Simulation summary

1. Ag2 Ga2 Zn3 in C2/m: HSE06 (remark: doubtful: it includes the strain energy of another functional's geometry) energy of formation 0.03 eV/atom
2. Pd1 Ti5 in P2/m: WC density of states within about 0.4 eV of the Fermi level 1.453 states/eV per atom
3. Cu2 Ga1 Mn1 Se4 in I-42m, Ge-on-Ga substitution, 1 in 4: r2SCAN density of states within about 0.4 eV of the Fermi level 0.334 states/eV per atom, spin polarisation near the Fermi level 62.21 %, net spin moment of the cell 17 μB, largest spin moment on one atom 4.179 μB
4. S4 Ti1 Zr1, Nb-on-Zr substitution in a sheet, 1 in 6: TASK work function 5.43 eV